- Mg4HgPbSe4Te2 [No. 8], biaxially strained by +3% in the (010) plane: DFT (LDA) average electron effective mass 0.22 m_e